Relaxed structures from a DFT study of Y at the (10-12)[1-210] symmetric tilt grain boundary in hcp Ru

They can include metastable forms and reference structures, such as a clean host or a free molecule. Learned potentials proposed many of the starting structures, and made any amorphous part.

A slab (127 Ru and 1 Y atoms), relaxed in r2SCAN with the first 24 atoms held:
128
Lattice="5.4082 6.3328 0 -5.4082 6.3328 0 0 0 37.48" pbc="T T F"
Ru -1.355 2.979 18.369
Ru 1.349 2.979 18.369
Ru -1.355 9.312 18.369
Ru 1.349 9.312 18.369
Ru -4.059 5.704 19.002
Ru -1.355 5.704 19.002
Ru 1.349 5.704 19.002
Ru 4.053 5.704 19.002
Ru -0.003 1.263 20.306
Ru -2.707 3.853 20.322
Ru -0.003 3.853 20.322
Ru 2.701 3.853 20.322
Ru -2.707 7.596 20.306
Ru -0.003 7.596 20.306
Ru 2.701 7.596 20.306
Ru -0.003 10.186 20.322
Ru -4.059 5.711 21.623
Ru -1.355 5.711 21.623
Ru 1.349 5.712 21.623
Ru 4.053 5.711 21.623
Ru -1.355 2.977 22.276
Ru 1.349 2.977 22.276
Ru -1.355 9.31 22.276
Ru 1.349 9.31 22.276
Ru -4.058 6.784 6.493
Ru -1.354 6.784 6.493
Ru 1.35 6.784 6.493
Ru 4.054 6.784 6.493
Ru 0 2.438 7.448
Ru -2.704 8.771 7.448
Ru 0 8.771 7.448
Ru 2.704 8.771 7.448
Ru -2.705 5.085 7.916
Ru -0.001 5.085 7.916
Ru 2.703 5.085 7.916
Ru -0.001 11.418 7.916
Ru -4.058 7.071 8.953
Ru -1.353 7.071 8.953
Ru 1.351 7.071 8.953
Ru 4.055 7.071 8.953
Ru -1.353 3.334 9.516
Ru 1.351 3.334 9.516
Ru -1.353 9.667 9.516
Ru 1.351 9.667 9.516
Ru -2.705 5.329 10.547
Ru -0.001 5.329 10.547
Ru 2.703 5.329 10.547
Ru -0.001 11.662 10.547
Ru -0.001 1.597 11.076
Ru -2.705 7.93 11.076
Ru -0.001 7.93 11.076
Ru 2.703 7.93 11.076
Ru -1.354 3.614 12.142
Ru 1.35 3.614 12.142
Ru -1.354 9.947 12.142
Ru 1.351 9.947 12.142
Ru -4.058 6.196 12.646
Ru -1.354 6.197 12.646
Ru 1.35 6.196 12.646
Ru 4.054 6.196 12.646
Ru -0.002 1.873 13.701
Ru -2.706 8.206 13.701
Ru -0.002 8.206 13.701
Ru 2.702 8.206 13.701
Ru -2.706 4.468 14.236
Ru -0.002 4.468 14.236
Ru 2.702 4.468 14.236
Ru -0.002 10.801 14.236
Ru -4.059 6.483 15.286
Ru -1.355 6.483 15.286
Ru 1.349 6.483 15.286
Ru 4.053 6.483 15.287
Ru -1.355 2.739 15.787
Ru 1.35 2.739 15.787
Ru -1.354 9.072 15.787
Ru 1.35 9.072 15.787
Ru -2.706 4.73 16.863
Ru -0.002 4.73 16.863
Ru 2.702 4.73 16.863
Ru -0.002 11.063 16.863
Ru -0.003 0.981 17.398
Ru -2.707 7.313 17.398
Ru -0.003 7.313 17.398
Ru 2.701 7.314 17.398
Ru -0.005 0.982 23.231
Ru -2.706 7.316 23.236
Ru -0.004 7.316 23.235
Ru 2.702 7.314 23.231
Ru -2.705 4.733 23.761
Ru -0.004 4.733 23.762
Ru 2.701 4.731 23.763
Ru -0.001 11.065 23.763
Ru -1.355 2.737 24.864
Ru 1.345 2.744 24.858
Ru -1.354 9.074 24.859
Ru 1.354 9.077 24.858
Ru -4.06 6.479 25.338
Ru -1.354 6.484 25.337
Ru 1.351 6.48 25.338
Ru 4.054 6.492 25.346
Ru -2.713 4.465 26.392
Ru 0.004 4.465 26.393
Ru 2.701 4.476 26.398
Ru -0.002 10.808 26.399
Ru -0.006 1.859 26.939
Ru -2.703 8.21 26.934
Ru -0.005 8.209 26.934
Ru 2.706 8.192 26.939
Ru -4.05 6.22 27.962
Ru -1.354 6.23 27.969
Ru 1.342 6.218 27.962
Ru 4.055 6.19 27.986
Ru -1.355 3.608 28.523
Ru 1.363 3.619 28.536
Ru 1.337 9.953 28.536
Ru -1.355 9.97 28.552
Ru -2.739 7.921 29.537
Ru 0.031 7.922 29.537
Ru 0.001 1.612 29.57
Ru 2.697 7.943 29.57
Ru -2.701 5.329 30.025
Ru -0.004 5.328 30.025
Ru 2.676 5.332 30.018
Ru 0.026 11.665 30.018
Ru -1.355 3.332 30.977
Ru 1.241 3.337 31.003
Ru 1.457 9.67 31.003
Y -1.354 9.463 31.59

A slab (127 Ru and 1 Y atoms), relaxed in r2SCAN with the first 24 atoms held:
128
Lattice="5.4082 6.3328 0 -5.4082 6.3328 0 0 0 37.48" pbc="T T F"
Ru -1.355 2.979 18.369
Ru 1.349 2.979 18.369
Ru -1.355 9.312 18.369
Ru 1.349 9.312 18.369
Ru -4.059 5.704 19.002
Ru -1.355 5.704 19.002
Ru 1.349 5.704 19.002
Ru 4.053 5.704 19.002
Ru -0.003 1.263 20.306
Ru -2.707 3.853 20.322
Ru -0.003 3.853 20.322
Ru 2.701 3.853 20.322
Ru -2.707 7.596 20.306
Ru -0.003 7.596 20.306
Ru 2.701 7.596 20.306
Ru -0.003 10.186 20.322
Ru -4.059 5.711 21.623
Ru -1.355 5.711 21.623
Ru 1.349 5.712 21.623
Ru 4.053 5.711 21.623
Ru -1.355 2.977 22.276
Ru 1.349 2.977 22.276
Ru -1.355 9.31 22.276
Ru 1.349 9.31 22.276
Ru -4.058 6.784 6.493
Ru -1.354 6.784 6.493
Ru 1.35 6.784 6.493
Ru 4.054 6.784 6.493
Ru 0 2.438 7.448
Ru -2.704 8.771 7.448
Ru 0 8.771 7.448
Ru 2.704 8.771 7.448
Ru -2.705 5.085 7.916
Ru -0.001 5.085 7.916
Ru 2.703 5.085 7.916
Ru -0.001 11.417 7.916
Ru -4.058 7.071 8.952
Ru -1.353 7.071 8.952
Ru 1.351 7.07 8.952
Ru 4.055 7.07 8.952
Ru -1.353 3.334 9.516
Ru 1.351 3.334 9.516
Ru -1.353 9.667 9.516
Ru 1.351 9.667 9.516
Ru -2.705 5.328 10.547
Ru -0.001 5.329 10.547
Ru 2.703 5.329 10.547
Ru -0.001 11.661 10.547
Ru -0.001 1.597 11.076
Ru -2.705 7.93 11.076
Ru -0.001 7.93 11.076
Ru 2.703 7.93 11.076
Ru -1.354 3.614 12.141
Ru 1.35 3.614 12.141
Ru -1.354 9.947 12.141
Ru 1.35 9.947 12.141
Ru -4.058 6.196 12.646
Ru -1.354 6.196 12.646
Ru 1.35 6.196 12.646
Ru 4.054 6.196 12.646
Ru -0.002 1.873 13.701
Ru -2.706 8.206 13.701
Ru -0.002 8.205 13.701
Ru 2.702 8.205 13.701
Ru -2.706 4.468 14.236
Ru -0.002 4.467 14.236
Ru 2.702 4.468 14.236
Ru -0.002 10.8 14.236
Ru -4.059 6.483 15.286
Ru -1.355 6.483 15.286
Ru 1.35 6.483 15.286
Ru 4.053 6.483 15.286
Ru -1.355 2.739 15.787
Ru 1.349 2.739 15.787
Ru -1.354 9.072 15.787
Ru 1.35 9.072 15.787
Ru -2.706 4.73 16.863
Ru -0.002 4.73 16.863
Ru 2.702 4.73 16.863
Ru -0.002 11.062 16.863
Ru -0.003 0.981 17.398
Ru -2.707 7.314 17.398
Ru -0.003 7.313 17.398
Ru 2.701 7.314 17.399
Ru -0.006 0.98 23.231
Ru -2.707 7.313 23.227
Ru 0 7.313 23.231
Ru 2.701 7.304 23.252
Ru -2.706 4.721 23.771
Ru -0.003 4.731 23.766
Ru 2.702 4.726 23.777
Ru -0.001 11.064 23.767
Ru -1.348 2.738 24.858
Ru 1.35 2.744 24.856
Ru -1.355 9.077 24.856
Ru 1.344 9.071 24.858
Ru -4.064 6.489 25.326
Ru -1.35 6.49 25.326
Ru 1.347 6.487 25.342
Ru 4.057 6.487 25.342
Ru -2.706 4.471 26.383
Ru 0.005 4.466 26.4
Ru 2.702 4.461 26.43
Ru -0.01 10.799 26.4
Ru -2.706 8.2 26.942
Ru 2.702 8.188 26.925
Ru 0.004 1.869 26.955
Ru -0.008 8.202 26.954
Ru -4.046 6.208 27.955
Ru -1.364 6.21 27.954
Ru 1.375 6.196 27.985
Ru 4.031 6.196 27.985
Ru -1.338 3.625 28.5
Ru 1.348 3.592 28.54
Ru -1.352 9.924 28.541
Ru 1.333 9.955 28.5
Ru 2.704 8.045 29.488
Ru -0.022 1.565 29.596
Ru 0.021 7.897 29.595
Ru -2.705 7.951 29.558
Ru -2.705 5.3 30.022
Ru -0.067 5.293 30.024
Ru 0.065 11.627 30.025
Y 2.704 5.709 30.834
Ru 1.295 3.231 31.009
Ru -1.342 3.306 30.984
Ru -1.295 9.563 31.008
Ru 1.342 9.641 30.984

A slab (127 Ru and 1 Y atoms), relaxed in r2SCAN with the first 24 atoms held:
128
Lattice="5.4082 6.3328 0 -5.4082 6.3328 0 0 0 37.48" pbc="T T F"
Ru -1.355 2.979 18.369
Ru 1.349 2.979 18.369
Ru -1.355 9.312 18.369
Ru 1.349 9.312 18.369
Ru -4.059 5.704 19.002
Ru -1.355 5.704 19.002
Ru 1.349 5.704 19.002
Ru 4.053 5.704 19.002
Ru -0.003 1.263 20.306
Ru -2.707 3.853 20.322
Ru -0.003 3.853 20.322
Ru 2.701 3.853 20.322
Ru -2.707 7.596 20.306
Ru -0.003 7.596 20.306
Ru 2.701 7.596 20.306
Ru -0.003 10.186 20.322
Ru -4.059 5.711 21.623
Ru -1.355 5.711 21.623
Ru 1.349 5.712 21.623
Ru 4.053 5.711 21.623
Ru -1.355 2.977 22.276
Ru 1.349 2.977 22.276
Ru -1.355 9.31 22.276
Ru 1.349 9.31 22.276
Ru 1.253 6.986 6.432
Ru 4.152 6.986 6.434
Ru -4.107 6.738 6.484
Ru -1.305 6.738 6.484
Y 2.703 4.755 6.952
Ru 0.07 2.518 7.459
Ru -2.704 8.57 7.46
Ru 2.703 8.815 7.457
Ru -0.068 8.851 7.459
Ru -2.704 5.07 7.923
Ru -0.041 5.082 7.929
Ru 0.041 11.415 7.927
Ru 1.363 7.06 8.945
Ru 4.042 7.056 8.945
Ru -4.074 7.054 8.989
Ru -1.336 7.054 8.99
Ru -1.338 3.334 9.524
Ru 1.362 3.323 9.526
Ru -1.364 9.656 9.526
Ru 1.336 9.666 9.524
Ru -2.706 5.312 10.545
Ru 0.013 5.334 10.543
Ru 2.703 5.359 10.525
Ru -0.015 11.667 10.543
Ru 0 1.603 11.071
Ru -2.705 7.926 11.087
Ru -0.003 7.936 11.072
Ru 2.703 7.915 11.056
Ru -1.354 3.608 12.139
Ru 1.351 3.614 12.148
Ru -1.354 9.948 12.148
Ru 1.351 9.941 12.14
Ru 1.356 6.198 12.646
Ru 4.049 6.198 12.645
Ru -4.059 6.194 12.652
Ru -1.352 6.193 12.653
Ru -0.005 1.865 13.691
Ru -2.706 8.201 13.702
Ru 0.001 8.198 13.692
Ru 2.702 8.205 13.694
Ru -2.706 4.459 14.227
Ru -0.003 4.468 14.236
Ru 2.702 4.462 14.235
Ru -0.001 10.801 14.237
Ru -4.06 6.483 15.29
Ru -1.353 6.483 15.29
Ru 1.349 6.483 15.287
Ru 4.055 6.483 15.287
Ru -1.355 2.74 15.787
Ru 1.349 2.739 15.786
Ru -1.354 9.071 15.787
Ru 1.35 9.073 15.787
Ru -2.706 4.731 16.865
Ru -0.002 4.73 16.863
Ru 2.702 4.727 16.862
Ru -0.002 11.062 16.863
Ru -0.004 0.98 17.399
Ru -2.707 7.309 17.391
Ru -0.002 7.313 17.399
Ru 2.701 7.312 17.395
Ru -0.003 0.98 23.232
Ru -2.707 7.313 23.231
Ru -0.003 7.313 23.232
Ru 2.701 7.313 23.231
Ru -2.706 4.73 23.766
Ru -0.002 4.73 23.767
Ru 2.702 4.731 23.766
Ru -0.002 11.063 23.767
Ru -1.354 2.743 24.86
Ru 1.35 2.743 24.86
Ru -1.354 9.075 24.86
Ru 1.35 9.075 24.86
Ru -4.058 6.49 25.33
Ru -1.354 6.491 25.33
Ru 1.35 6.49 25.331
Ru 4.054 6.49 25.331
Ru -2.706 4.472 26.396
Ru -0.002 4.472 26.396
Ru 2.702 4.472 26.396
Ru -0.002 10.805 26.396
Ru -0.002 1.861 26.943
Ru -2.706 8.194 26.943
Ru -0.002 8.194 26.943
Ru 2.702 8.194 26.943
Ru -4.057 6.204 27.969
Ru -1.353 6.204 27.969
Ru 1.351 6.204 27.969
Ru 4.055 6.204 27.969
Ru -1.355 3.608 28.525
Ru 1.35 3.608 28.525
Ru -1.355 9.941 28.525
Ru 1.35 9.941 28.525
Ru -0.002 1.622 29.576
Ru -2.706 7.955 29.576
Ru -0.002 7.955 29.576
Ru 2.702 7.955 29.576
Ru -2.705 5.313 30.031
Ru -0.001 5.313 30.031
Ru 2.703 5.313 30.031
Ru -0.001 11.646 30.031
Ru -1.354 3.325 30.985
Ru 1.35 3.325 30.985
Ru -1.354 9.658 30.985
Ru 1.35 9.658 30.985

A slab (128 Ru and 1 Y atoms), relaxed in r2SCAN with the first 24 atoms held:
129
Lattice="5.4082 6.3328 0 -5.4082 6.3328 0 0 0 37.48" pbc="T T F"
Ru -1.355 2.979 18.369
Ru 1.349 2.979 18.369
Ru -1.355 9.312 18.369
Ru 1.349 9.312 18.369
Ru -4.059 5.704 19.002
Ru -1.355 5.704 19.002
Ru 1.349 5.704 19.002
Ru 4.053 5.704 19.002
Ru -0.003 1.263 20.306
Ru -2.707 3.853 20.322
Ru -0.003 3.853 20.322
Ru 2.701 3.853 20.322
Ru -2.707 7.596 20.306
Ru -0.003 7.596 20.306
Ru 2.701 7.596 20.306
Ru -0.003 10.186 20.322
Ru -4.059 5.711 21.623
Ru -1.355 5.711 21.623
Ru 1.349 5.712 21.623
Ru 4.053 5.711 21.623
Ru -1.355 2.977 22.276
Ru 1.349 2.977 22.276
Ru -1.355 9.31 22.276
Ru 1.349 9.31 22.276
Ru -4.058 6.783 6.493
Ru -1.354 6.783 6.493
Ru 1.35 6.784 6.493
Ru 4.054 6.783 6.493
Ru 0 2.437 7.448
Ru -2.704 8.77 7.448
Ru 0 8.77 7.448
Ru 2.704 8.77 7.448
Ru -2.705 5.084 7.916
Ru -0.001 5.084 7.916
Ru 2.703 5.084 7.916
Ru -0.001 11.417 7.916
Ru -4.057 7.07 8.952
Ru -1.353 7.07 8.952
Ru 1.351 7.07 8.952
Ru 4.055 7.07 8.952
Ru -1.353 3.334 9.516
Ru 1.351 3.334 9.516
Ru -1.353 9.666 9.516
Ru 1.352 9.666 9.516
Ru -2.705 5.328 10.547
Ru -0.001 5.328 10.547
Ru 2.703 5.328 10.547
Ru -0.001 11.661 10.547
Ru -0.001 1.597 11.076
Ru -2.705 7.93 11.076
Ru -0.001 7.93 11.076
Ru 2.703 7.93 11.076
Ru -1.354 3.614 12.141
Ru 1.35 3.614 12.142
Ru -1.354 9.947 12.141
Ru 1.35 9.947 12.141
Ru -4.058 6.196 12.646
Ru -1.354 6.196 12.646
Ru 1.35 6.196 12.646
Ru 4.055 6.196 12.646
Ru -0.002 1.873 13.701
Ru -2.706 8.205 13.701
Ru -0.002 8.205 13.701
Ru 2.702 8.205 13.701
Ru -2.706 4.467 14.236
Ru -0.002 4.468 14.236
Ru 2.702 4.468 14.236
Ru -0.002 10.8 14.236
Ru -4.059 6.483 15.286
Ru -1.355 6.483 15.286
Ru 1.349 6.483 15.286
Ru 4.054 6.483 15.286
Ru -1.355 2.739 15.787
Ru 1.35 2.739 15.787
Ru -1.354 9.072 15.787
Ru 1.35 9.072 15.787
Ru -2.706 4.73 16.863
Ru -0.002 4.73 16.863
Ru 2.702 4.73 16.863
Ru -0.002 11.063 16.863
Ru -0.003 0.981 17.398
Ru -2.707 7.314 17.398
Ru -0.003 7.314 17.398
Ru 2.701 7.314 17.398
Ru -0.002 0.981 23.233
Ru -2.709 7.314 23.233
Ru -0.004 7.314 23.231
Ru 2.701 7.314 23.231
Ru -2.705 4.732 23.768
Ru -0.002 4.732 23.766
Ru 2.702 4.732 23.766
Ru -0.003 11.065 23.768
Ru -1.357 2.744 24.857
Ru 1.35 2.742 24.856
Ru -1.352 9.077 24.857
Ru 1.35 9.074 24.857
Ru -4.058 6.486 25.336
Ru -1.354 6.489 25.333
Ru 1.35 6.487 25.338
Ru 4.054 6.489 25.333
Ru -2.708 4.467 26.405
Ru 0.001 4.469 26.4
Ru 2.698 4.469 26.4
Ru 0 10.8 26.406
Ru -0.001 1.873 26.927
Ru -2.706 8.205 26.927
Ru 0.001 8.197 26.938
Ru 2.7 8.197 26.938
Ru -4.057 6.2 27.979
Ru -1.36 6.206 27.969
Ru 1.351 6.203 27.973
Ru 4.061 6.206 27.968
Ru -1.347 3.607 28.516
Ru 1.35 3.612 28.541
Ru -1.362 9.939 28.516
Ru 1.35 9.928 28.535
Ru -0.028 1.611 29.572
Ru -2.68 7.944 29.573
Ru -0.004 7.96 29.584
Ru 2.705 7.961 29.584
Ru -2.701 5.307 30.043
Ru -0.008 5.33 30.031
Ru 2.711 5.331 30.031
Ru -0.002 11.639 30.042
Ru -1.337 3.327 30.998
Ru 1.352 3.359 31.024
Ru 1.352 9.64 31.004
Ru -1.367 9.659 30.997
Y -4.069 6.933 31.922
